Calculated properties

cleavage of CH3C* into CH2C* + H* on a D0₂₃ ZrAl3(110) slab terminated by Al; rev-vdW-DF2; C-H bond length in the transition state (breaking bond) 1.66 Å; rigid-slab imaginary frequency at the first-order saddle point, given as a positive number 552 cm^-1; net Bader charge of the adsorbate at the transition state -2.19 e; ZPE difference between transition state and initial state -0.16 eV
t-PbZr0.5Ti0.5O3(001) (space group P4mm) between Rh-terminated RhAl(001) electrodes in short circuit, 16 cation planes thick, ending in (Zr,Ti)O2 below and PbO above, ordered alloy, CsCl-type RhAl strained to fit the film, abrupt single-domain model, polarized toward the top interface; r2SCAN+rVV10 (remark: the same calculation in HSE06 missed its lab check; the electrode is strained by up to 5.2%); Φn (P pointing away from the interface) 1.53 eV; n-type Schottky barrier with polarisation pointing towards the interface 1.06 eV; p-type Schottky barrier with polarisation pointing away from the interface 1.28 eV; p-type Schottky barrier with polarisation pointing towards the interface 1.75 eV
a shorted capacitor of polar (Pca21) Hf0.5Zr0.5O2 (001) between Mo(110) electrodes, 8 cation planes thick, ordered alloy, bcc Mo strained to fit the film, abrupt single-domain model, polarization counted from cubic fluorite, with V in place of all the outermost cations and 1/2 O added for each outermost cation at its top interface, polarized toward the top interface; r2SCAN+rVV10 (remark: not checked against measurements; sensitive to spin); E⊥ in the film (normal to the film plane, negative if opposing P) 3.6 MV/cm
otherwise clean InN(11-20), reaction C2H5* + H* → C2H6(g) (recombinative desorption) at two bonded surface atoms (In-C2H5 and N-H), 1.40 nm² cell; RPBE//r2SCAN+rVV10 (remark: r2SCAN+rVV10 missed its lab check on barriers); activation energy 1.70 eV; backward barrier from an intermediate 1.48 eV
amorphous Ga-Zn oxide (Ga:Zn = 1:5), O atom (bonded to 1 Ga and 3 Zn; 3.60 Å from the defect) at interstitial H (charge -1; as a hydroxyl; nearest metals Zn at 2.4 Å, Zn at 2.4 Å, Zn at 2.5 Å, Ga at 2.6 Å and Zn at 2.8 Å); LAK on r2SCAN geometries (remark: such values missed their lab check; a learned potential made the glass; metals trap two of the electrons, and in HSE06 such forms are almost never as stable as charge +1); oxygen-17 quadrupolar coupling C_Q 4.02 MHz
GaP (space group F-43m), interstitial Zn at the P core of the 30° Shockley partial, Burgers vector 1/6⟨112⟩, line along ⟨110⟩, glide plane (111), core structure: glide set, with its core atoms paired along the line, one defect per 15.4 Å of line; HSE06 on r2SCAN geometries (remark: not checked against measurements); ground-state charge of the core-segregated defect with EF at the middle of the band gap 0.00 e; most stable charge state in the bulk with the Fermi level at mid-gap 2 e; bulk defect level (+2/0) above Ev 1.26 eV
C (carbon) (space group Fd-3m), tungsten on a lattice site, charge +1, spin 1/2, about D2d symmetry, nucleus: C with 4 C at 1.52 to 1.54 Å, 5.06 Å from the atom with the most spin, mean of 8 alike; PBEsol on HSE06 geometries; A_iso(¹³C) 1.75 MHz; b(¹³C) (where A∥ = a + 2b) 0.18 MHz; net spin within the atom's Voronoi cell 0.001 electrons
1L-WSe2 on polar 1L-In2S3 (α-In2Se3 type), 30°-twisted 2×2-on-√3×√3 heterostructure, misfit strain in the polar layer, its tetrahedral side in contact, its dipole directed toward WSe2; rev-vdW-DF2 (remark: not checked against measurements); change in electrostatic potential from the vacuum below to the vacuum above 1.495 V
α-cristobalite SiO2(101) with 4.9 single silanols per nm², gain peak (mostly the symmetric C-H stretch of CH2 bonded to C and N) in the infrared difference spectrum (after less before, reacting groups only, field normal to the surface, 20 cm-1 line width) of the step O-SiMe3* + SiH2(NEt2)2 → O-SiH2(NEt2)* + SiMe3(NEt2) (earlier: SiMe3(NMe2) binds at O-H and loses NMe2 as HNMe2), 1.6 nm² cell; r2SCAN+rVV10 (remark: such values missed their lab check in r2SCAN+rVV10; the product may have lower forms); ω_harm 3024 cm^-1
amorphous indium zinc oxide with an atomic In:Zn ratio of 1:2, In atom (bonded to 5 O at 2.05 to 2.39 Å), defect-free, melt-quenched sample 6; r2SCAN with semicore states (remark: such values missed their lab check, which had only other elements; a learned potential made the glass); nuclear quadrupole interaction constant C_Q(¹¹⁵In) 283 MHz
niobium diffusion along the Σ11 (113)[1-10] symmetric tilt grain boundary in face-centered cubic iridium; PBEsol (remark: the same calculation in r2SCAN missed its lab check); Em of the substitutional Nb–Ir vacancy pair along [1-10] 1.57 eV; Em of the substitutional Nb–Ir vacancy pair along [33-2] 2.74 eV
(2×1) Si(001) with H termination everywhere else, band of the bend of GeH bonded to three Si (2 modes per cell) at the reacting site before the step I* + H* → HI(g) (at facing atoms of two dimer rows (Si-I and Ge-H)), cell covering 2.4 square nanometres; PBEsol (remark: not checked against measurements); IR band intensity per simulation cell (electric field along the surface normal) 0.2 km/mol